## atomic Cl on the F-terminated Si(111) surface, with every outermost Si atom capped by one F, coverage 0.87 per nm²
r2SCAN+rVV10 results
remark: not checked against measurements; an idealized termination; a bond of the surface opens
E<sub>ad</sub> (negative values indicate attraction to the surface): -1.73 eV
energy of adsorption from half an isolated Cl<sub>2</sub> molecule: -0.42 eV

## CH<sub>3</sub>NH<sub>2</sub>* dissociation into CH<sub>3</sub>* and NH<sub>2</sub>* on the Al/Ni-terminated NiAl(110) surface
harmonic transition-state theory on rev-vdW-DF2 results
remark: this method missed its lab check on barriers
log10 of the forward rate coefficient in s⁻¹ at 200 °C: -7.2
log10 of the forward rate coefficient in s⁻¹ at 300 °C: -3.3
log10 of the forward rate coefficient in s⁻¹ at 400 °C: -0.6
lg(k<sub>rev</sub>/s⁻¹) at 300 °C, site-normalised, unit coverages: -0.9
log10 of the fraction of gas-phase collisions with the surface that lead to reaction at 300 °C: -11.1

## an adlayer of C6H6 on Mo(111), 1.55 nm² cell
rev-vdW-DF2 results
remark: not checked against measurements
average binding energy per adsorbate at 0.6 per nm², with negative meaning bound: -1.93 eV
average binding energy per adsorbate at 1.3 per nm², with negative meaning bound: -1.97 eV
average binding energy per adsorbate at 1.9 per nm², with negative meaning bound: -2.02 eV
average binding energy per adsorbate at 2.6 per nm², with negative meaning bound: -1.64 eV

## a-In-Zn-O (cation ratio In:Zn = 1:3), O atom (bonded to 3 Zn; to 4 Zn without the defect; 1.67 Å from the defect) at interstitial H (charge -1; as a hydroxyl; nearest metals Zn at 2.3 Å, Zn at 2.4 Å, Zn at 2.5 Å, Zn at 2.7 Å and Zn at 2.9 Å)
HSE06 on r2SCAN geometries results
remark: such values missed their lab check; a learned potential made the glass; it may ionize in a larger cell; metals trap two of the electrons, and in HSE06 such forms are almost never as stable as charge +1; includes a lasting rearrangement of the glass
¹⁷O quadrupole coupling constant (C_Q): 2.42 MHz

## monoclinic HfO<sub>2</sub> (P2<sub>1</sub>/c), ruthenium interstitial defect, net spin 1 μB at charge +3 and 2 μB at charge +2
HSE06 + one-dimensional multiphonon theory results
remark: a lower electronic state was found; the spin is unsure; the host also self-traps holes; the repulsion is overstated; depends on where the coupling is taken; such values missed their lab check badly, and real capture can be far faster
hole-capture cross section of the +2 charge state at 300 K, direct multiphonon process: 9.8e-21 cm²
hole-capture cross section of the +2 charge state at 150 K, direct multiphonon process: 2.2e-22 cm²
hole-capture cross section of the +2 charge state at 450 K, direct multiphonon process: 6.4e-20 cm²
C<sub>p</sub> (300 K, direct multiphonon capture, defect charge q = +2 before capture): 6.5e-14 cm³/s
E<sub>a</sub> of the hole-capture cross-section σ<sub>p</sub>(T) around 300 K (initial charge state q = +2): 0.13 eV

## polar orthorhombic (Pca21) ZrO<sub>2</sub> with Ga on 6.25% of the cation sites and compensating vacancies on 1.56% of the O sites, (001) film at +2% biaxial strain, one quasi-random Zr30Ga2O63 cell, single domain, axis 1 the long one and 3 along the polarization as counted from fluorite
GGA-PBEsol results
remark: not checked against measurements
elastic constant C<sub>44</sub>: 65 GPa
elastic constant C<sub>55</sub>: 39 GPa
elastic constant C<sub>66</sub>: 73 GPa

## bilayer of MoSSe (Se-Mo-S from the bottom) on MoSSe (S-Mo-Se from the bottom) sliding from AbA BcB to AbA CaC stacking, sites lettered from the bottom, anions in capitals
optB86b-vdW results
remark: not checked against measurements; sensitive to the choice of valence shells
interlayer binding energy E<sub>b</sub>: 24.63 meV/Å²
sliding activation barrier E<sub>a</sub>: 14.64 meV per unit cell
interlayer sliding barrier per unit area: 1.626 meV/Å²
ideal interlayer shear strength: 442 MPa

## polar orthorhombic (Pca21) ZrO2 with Mg on 3.12% of the cation sites and compensating vacancies on 1.56% of the O sites, (001) film at +2% biaxial strain, one quasi-random Zr31MgO63 cell, single domain, axis 1 the long one and 3 along the polarization as counted from fluorite
GGA-PBEsol results
remark: not checked against measurements
elastic constant C<sub>11</sub>: 241 GPa
elastic constant C<sub>22</sub>: 337 GPa
elastic constant C<sub>33</sub>: 330 GPa
elastic constant C<sub>23</sub>: 105 GPa
elastic constant C<sub>13</sub>: 73 GPa
elastic constant C<sub>12</sub>: 73 GPa

## polar orthorhombic (Pca21) Hf<sub>0.5</sub>Zr<sub>0.5</sub>O<sub>2</sub> with Gd on 6.25% of the cation sites and compensating vacancies on 1.56% of the O sites, (111) film at +3% biaxial strain, one quasi-random Hf15Zr15Gd2O63 cell, lowest unconstrained path found for polarization reversal in 32 formula units
HSE06 on r2SCAN+rVV10 geometries results
remark: not checked against measurements
barrier height for polarization switching: 14.0 meV per formula unit

## isolated neutral Mg–Ag diatomic system, lowest electronic state found, spin-unrestricted
scalar-relativistic r2SCAN results
N<sub>α</sub> − N<sub>β</sub> at R = 1.3 Å: 1
N<sub>α</sub> − N<sub>β</sub> at R = 1.4 Å: 1
N<sub>α</sub> − N<sub>β</sub> at R = 1.5 Å: 1
N<sub>α</sub> − N<sub>β</sub> at R = 1.6 Å: 1
N<sub>α</sub> − N<sub>β</sub> at R = 1.8 Å: 1
N<sub>α</sub> − N<sub>β</sub> at R = 2 Å: 1

## an isolated pair of neutral C and Ir atoms, lowest electronic state found, relative to the separate atoms
scalar-relativistic ωB97M-V results
remark: not checked against measurements; lacks spin-orbit coupling, which matters here
interaction potential at an internuclear distance of 1.4 Å: -4.281 eV

## amorphous SiO2 with 4.1 OH per nm², band of the rock of CH3 bonded to C (mixed with the C-C stretch of CH3 bonded to C; rock of CH3 bonded to N; the lower in wavenumber of 2 such; 2 modes per cell) at the reacting site after the step O-H* + O-Hf(NEtMe)3* → (O)2Hf(NEtMe)2* + HNEtMe (earlier: Hf(NEtMe)4 binds at O-H and loses NEtMe as HNEtMe), 1.5 nm² cell
GGA-PBEsol results
remark: not checked against measurements; one small patch, and a learned potential made the glass; the product may have lower forms
out-of-plane IR intensity per cell: 36 km/mol